Within MS0, B2 cobalt monosilicide is found to have a volume per atom of 10.6 Å^3/atom.